Calculated properties

| compound | symmetry | system | method | remark | result |
|---|---|---|---|---|---|
| AlZn2LiSe4 | I-4 | - | HSE06 hybrid DFT | - | elastic constant C13 40.86 GPa; elastic constant C33 74.13 GPa; elastic constant C44 32.33 GPa; VRH Poisson's ratio 0.294; vL (polycrystal) 4.423 km s⁻¹; aggregate shear-wave velocity VS 2.388 km s⁻¹ |
| CrAgLiO4 | I-4 | +1.2% uniaxial strain along [001] | GW (G0W0@HSE06) | - | photon energy at which the absorption coefficient reaches 10 μm⁻¹ 4.709 eV; reflectance at 589 nm 10.97 %; real refractive index (589 nm) 1.990; k (589 nm) 0.000; real refractive index (193 nm) 2.058; k (193 nm) 0.456 |
| Lu6TeO12 | R-3 | - | r2SCAN meta-GGA | - | theoretical bandgap energy 3.19 eV |
| Hg3GeO4 | P1 | +1.5% biaxial strain in the (100) plane | rev-vdW-DF2 | - | average electron effective mass 0.62 m_0 |
| Ta4GaIn3O16 | C2 | on the lattice of In3GaV4O16 | HSE06 hybrid DFT | - | theoretical bandgap energy 5.69 eV |
| GaAlZn2Au4La2 | C222 | +5.4% shear strain between [100] and [010] | r²SCAN+SOC | doubtful: the k-mesh, or the interpolation on it, may be too coarse | DOS near EF (about ±0.2 eV) 0.598 states/eV per atom |
| urea (CH4N2O) | P-42_1m | - | r²SCAN+D3(BJ) | - | reciprocal of the direction-averaged inverse hole effective mass 4.790 m_0 |
| PtBa4TeI2 | P2/m | - | MACE-MPA-0 (machine-learned potential) | without LO-TO splitting | highest Γ-point phonon frequency 107 1/cm |